Computed values

Formula	Space group	Theory	Result
Al2 Ba1 Se4	P4/nbm, #125	r2SCAN+rVV10	electrons per atom (filled shells, Ba 5p) 6.0; band centre from the valence band top (filled shells, Ba 5p) -11.98 eV; electrons per atom (filled shells, Al 3p) 1.7; electrons per atom (filled shells, Se 4p) 4.8; band centre from the valence band top (filled shells, Se 4p) -1.56 eV
Al1 Ir1 Ni1 Y2	Imm2, #44	r2SCAN	electrons per atom (filled shells, Al 3p) 2.4; band centre from the Fermi level (filled shells, Al 3p) -2.88 eV
F3 K1 Mo1 O2	Imma, #74	r2SCAN	electrons per atom (filled shells, K 3p) 6.0; band centre from the valence band top (filled shells, K 3p) -10.86 eV; electrons per atom (filled shells, Mo 4d) 3.2; band centre from the valence band top (filled shells, Mo 4d) -3.93 eV; electrons per atom (filled shells, O 2p) 4.6; band centre from the valence band top (filled shells, O 2p) -1.77 eV
Ir1 O6 Rh1 Sn1	P42nm, #102	r2SCAN	electrons per atom (filled shells, Ir 5d) 6.5; band centre from the Fermi level (filled shells, Ir 5d) -4.00 eV; electrons per atom (filled shells, O 2p) 4.9; band centre from the Fermi level (filled shells, O 2p) -4.56 eV